Simulation summary

When SiO2 (phase not stated) is measured, the cohesive energy is 6.43 eV per atom (heats of formation). According to diffusion Monte Carlo on cohesion (with LDA's fixed nodes), SiO2 (space group P3121) has an E_coh (DMC) of 6.46 eV atom⁻¹.
According to diffusion Monte Carlo on cohesion (with LDA's fixed nodes), sodium tellurate(VI) (space group No. 60) has an E_coh (DMC) of 3.61 eV atom⁻¹.
In experiments on AlP (F-43m), the cohesive energy is 198 kcal/mol (zincblende). At the diffusion Monte Carlo on cohesion (with LDA's fixed nodes) level, zinc-blende AlP (space group F-43m) shows an E_coh (DMC) of 4.20 eV atom⁻¹.
At the diffusion Monte Carlo on cohesion (with LDA's fixed nodes) level, Ba2ScSbO6 (space group No. 225) shows an E_coh (DMC) of 5.64 eV atom⁻¹.
At the diffusion Monte Carlo on cohesion (with LDA's fixed nodes) level, bromine(V) fluoride (space group No. 79) shows an E_coh (DMC) of 1.71 eV atom⁻¹.
According to diffusion Monte Carlo on cohesion (with LDA's fixed nodes), rhombohedral tetraaluminium tricarbide has an E_coh (DMC) of 5.50 eV atom⁻¹.
At the diffusion Monte Carlo on cohesion (with LDA's fixed nodes) level, MgZrN2 (space group No. 141) shows an E_coh (DMC) of 5.88 eV atom⁻¹.
According to diffusion Monte Carlo on cohesion (with LDA's fixed nodes), Be3N2 (space group Ia-3) has an E_coh (DMC) of 5.18 eV atom⁻¹.
According to diffusion Monte Carlo on cohesion (with LDA's fixed nodes), SrSnN2 (space group No. 122) has an E_coh (DMC) of 4.17 eV atom⁻¹.
At the diffusion Monte Carlo on cohesion (with LDA's fixed nodes) level, sodalite-type Sr4Al6O12S shows an E_coh (DMC) of 6.05 eV atom⁻¹.
When ZrO2 (P21/c) is measured, the cohesive energy is 7.63 eV per atom (monoclinic, atomization enthalpy at 298 K, thermochemical cycle). According to diffusion Monte Carlo on cohesion (with LDA's fixed nodes), m-zirconium(IV) oxide has an E_coh (DMC) of 7.73 eV atom⁻¹.
At the diffusion Monte Carlo on cohesion (with LDA's fixed nodes) level, Li2SrCaN2 (space group No. 115) shows an E_coh (DMC) of 3.37 eV atom⁻¹.
At the diffusion Monte Carlo on cohesion (with LDA's fixed nodes) level, Be18Al2SiC11 (space group No. 156) shows an E_coh (DMC) of 5.13 eV atom⁻¹.
According to diffusion Monte Carlo on cohesion (with LDA's fixed nodes), γ-lithium metaborate has an E_coh (DMC) of 5.94 eV atom⁻¹.
At the diffusion Monte Carlo on cohesion (with LDA's fixed nodes) level, BaBePH (space group No. 156) shows an E_coh (DMC) of 3.46 eV atom⁻¹.